* a-SiO₂ with a surface fluorine concentration of 4.1 at./nm², etch step (*O)3SiF + CF4(g) → (*O)2SiF2 + *OCF3 (CF4 breaking the Si-O back bond), Si site with initial bond lengths Si-F 1.56 Å and Si-O 1.61, 1.62, 1.64 Å, breaking the 1.64 Å bond, 1.45 nm² cell: HSE06-D3(BJ)//r2SCAN+rVV10 (remark: r2SCAN+rVV10 missed its lab check on barriers; one patch of a glass that a learned potential made; one site of one small amorphous model; the surface is metastable, as it has a lower form) activation barrier (from the adsorbed state) 3.65 eV, transition-state energy (relative to the separated reactants) 3.42 eV, reverse barrier 4.70 eV, overall barrier (largest rise from any state to a later one) 3.65 eV
* Ga₂O₃ in non-crystalline form, reaction Ga-O + NH3 → Ga-NH2 + H-O of one molecule with one Ga-O bond, one representative bond, d(Ga–O) = 1.84 Å, forming ∠Ga–O–Ga = 114° and 114°, attacked Ga bound to 4 O, leaving O to 3 Ga: r2SCAN on r2SCAN+rVV10 geometries (remark: barely checked against measurements; a learned potential made the glass; other bonds change too; probably about 0.2 eV too low, to judge by coupled cluster on molecules; the search is unsure in glasses with a metal; includes the molecule's move from another atom, where it may react more easily; the attacked bond doesn't fully break) activation barrier (from the molecule's lowest state beside the bond) 2.18 eV
* (0001) surface of α-Al₂O₃, hydroxylated with 15.3 bridging OH per nm², reaction O-GaEt2* + H2O → O-GaEt(OH)* + C2H6 (co-reactant's ligand exchange; following O-H* + GaEt3 → O-GaEt2* + C2H6; the grafted Ga is bonded to one O and one OH of the surface), 1.37 nm² supercell: r2SCAN+rVV10 (remark: this method missed its lab check on barriers) activation barrier (from the adsorbed state) 1.10 eV, transition-state energy (relative to the separated reactants) 0.37 eV, reverse barrier (from the adsorbed products) 1.81 eV
* AlN(0001), with three F for every four top Al atoms, etch step *AlF2 + *N + HF(g) + H2O(g) → *AlF2-F + *N-H + H2O(g) (HF splitting its H-F bond over AlF2 and N, with H2O as the proton's relay), 1.00 nm² cell: HSE06-D3(BJ)//r2SCAN+rVV10 (remark: not checked against measurements; a barrierless path may exist; a higher saddle may lie on the way; a lower path may exist; the polar slab has an unscreened field; the saddle covers only a later part of the step) activation barrier (from the adsorbed state) 2.55 eV, transition-state energy (relative to the separated reactants) -1.55 eV
* otherwise clean Ge(001)-(2×1) surface, reaction SiH2Cl* → SiHCl* + H* (decomposition of an adsorbed fragment; the group's H moves to a surface Ge atom that is three or more bonds from its site, and its Si atom bonds to a surface Ge atom that is two bonds from its site) at the two atoms of one dimer (Ge-SiH2Cl and Ge-Cl), 2.56 nm² surface cell: HSE06-D3(BJ)//r2SCAN+rVV10 (remark: r2SCAN+rVV10 missed its lab check on barriers; a higher saddle may lie on the way; a state with two lone dangling bonds may have a lower, spin-polarized form; other bonds change too; the reference surface relaxed to a lower form) activation barrier 1.44 eV, reverse barrier 0.94 eV
* clean Ta(110), reaction Cl* + SiH3* → SiH3Cl (ligand's removal by a reducing agent's fragment; following SiH3Cl → SiH3* + Cl*; the grafted Si is bonded to four Ta of the surface), 1.23 nm² surface cell: r2SCAN+rVV10 (remark: not checked against measurements; no saddle was found) activation barrier 4.18 eV
* 2×1-reconstructed Si(001), otherwise H-terminated, reaction Si4H10(g) → Si2H5* + Si2H5* (dissociative adsorption) at the two atoms of one dimer (bare Si and bare Si), 2.36 nm² surface cell: HSE06-D3(BJ)//r2SCAN+rVV10 (remark: r2SCAN+rVV10 missed its lab check on barriers; a lower path may exist) activation barrier (from the adsorbed state) 0.65 eV, transition-state energy (relative to the separated reactants) -0.45 eV, reverse barrier 2.70 eV, overall barrier (largest rise from any state to a later one) 0.65 eV
* pristine GaN(10-10) surface with +1.5% strain applied in the surface plane, reaction NH3(g) → NH2* + H* (dissociative adsorption; NH2 goes to the Ga atom and H to the N atom) at two bonded surface atoms (bare Ga and bare N), 1.35 nm² surface cell: HSE06-D3(BJ)//r2SCAN+rVV10 (remark: r2SCAN+rVV10 missed its lab check on barriers) activation barrier (from the adsorbed state) 0.80 eV, transition-state energy (relative to the separated reactants) -0.79 eV, reverse barrier 1.19 eV
* amorphous Si3N4 with 4.3 NH2 and 4.3 NH per nm², etch step (*N)3Si(NH2) + HCl(g) → (*N)2SiCl(NH2) + *NH (HCl breaking the Si-N back bond), site with one Si atom initially bonded to four N atoms (1.73, 1.73, 1.79, 1.79 Å), 1.16 nm² surface cell: HSE06-D3(BJ)//r2SCAN+rVV10 (remark: r2SCAN+rVV10 missed its lab check on barriers; a higher saddle may lie on the way; its edge-sharing tetrahedra may be unusually reactive; one patch of a glass that a learned potential made; one site of one small amorphous model; the saddle covers only a later part of the step; the surface is metastable, as it has a lower form) activation barrier (from the adsorbed state) 1.75 eV, transition-state energy (relative to the separated reactants) 0.34 eV
* amorphous SiO₂ containing one OH for every six silicon atoms (simulated as Si₃₆O₇₅H₆), reaction Si-OH + HBr → Si-Br + H2O of one molecule with one Si-OH bond, for the bond with the lowest-energy transition state found: r2SCAN+rVV10 (remark: barely checked against measurements; the glass is a bond-switching model; probably about 0.2 eV too low, to judge by coupled cluster on molecules) activation barrier (from the molecule's lowest state beside the bond) 0.78 eV
* amorphous HfOF₂ (a-HfOF₂), ligand transfer F* + SiCl2(CH3)2 → Cl* + SiFCl(CH3)2, which hands Cl to a top Hf atom (originally bonded to 6 F), 1.39 nm² surface cell: RPBE//r2SCAN+rVV10 (remark: r2SCAN+rVV10 missed its lab check on barriers; one site of one small amorphous model; the barrier may be largely the molecule's release from another site) activation barrier (from the adsorbed state) 0.90 eV, transition-state energy (relative to the separated reactants) 1.03 eV, reverse barrier (from the adsorbed products) 0.72 eV
* hydroxylated m-HfO₂(-111) with 2.3 terminal and 2.3 bridging OH groups per nm², reaction O-H* + HfCl4 → O-HfCl3* + HCl (first ligand exchange), 1.31 nm² surface cell: HSE06-D3(BJ)//r2SCAN+rVV10 (remark: r2SCAN+rVV10 missed its lab check on barriers; other bonds change too) activation barrier (from the adsorbed state) 1.09 eV
* OH-terminated amorphous InGaZnO₄ (6.9 OH/nm²), reaction O-SnBr3* + H2O → O-SnBr2(OH)* + HBr (co-reactant's ligand exchange; following O-H* + SnBr4 → O-SnBr3* + HBr; the grafted Sn is bonded to three O of the surface), 1.16 nm² surface cell: ωB97M-V//r2SCAN+rVV10 (remark: r2SCAN+rVV10 missed its lab check on barriers; a lower path may exist; one patch of a glass that a learned potential made; other bonds change too; the barrier may be largely the molecule's release from another site; the saddle may be that of another motion) activation barrier (from the adsorbed state) 1.57 eV, transition-state energy (relative to the separated reactants) 0.48 eV, reverse barrier (from an intermediate) 0.59 eV, overall barrier (largest rise from any state to a later one, desorption included) 1.93 eV
* Al₂SiO₅ in non-crystalline form, reaction Si-O + HCl → Si-Cl + H-O of one molecule with one Si-O bond, 2-bond average, typical sites: r2SCAN on r2SCAN+rVV10 geometries (remark: barely checked against measurements; a learned potential made the glass; probably about 0.2 eV too low, to judge by coupled cluster on molecules; the search is unsure in glasses with a metal; many such bonds gave no path; the molecule may have easier ways to react; at some sites it includes the molecule's move from another atom, where it may react more easily) activation barrier (from the molecule's lowest state beside the bond) 2.16 eV
* LiF (100) surface, ligand transfer F* + Hacac → acac* + HF, which hands acac to a top Li atom (originally bonded to 5 F), 1.18 nm² surface cell: rev-vdW-DF2//r2SCAN+rVV10 (remark: r2SCAN+rVV10 missed its lab check on barriers; a higher saddle may lie on the way; a lower path may exist; the barrier may be largely the molecule's release from another site; the saddle may be that of another motion) activation barrier (from the adsorbed state) 2.03 eV, transition-state energy (relative to the separated reactants) 1.52 eV
* ScF3(100) at its sixfold site, ligand transfer F* + Si(CH3)4 → CH3* + SiF(CH3)3, which hands CH3 to a top Sc atom (originally bonded to 6 F), 1.62 nm² cell: ωB97M-V//r2SCAN+rVV10 (remark: r2SCAN+rVV10 missed its lab check on barriers) activation barrier (from the adsorbed state) 1.85 eV, transition-state energy (relative to the separated reactants) 0.99 eV, reverse barrier (from an intermediate) 0.90 eV, overall barrier (largest rise from any state to a later one, desorption included) 2.01 eV